tetradymite-type Sb2SeTe2 in No. 166, 2D sheet, 1-layer-thick film by DFT (LDA) → ionization potential 5.16 eV
CdI2-type hafnium disulfide, 2D sheet, 3L by HSE06@PBE → ionization potential 6.91 eV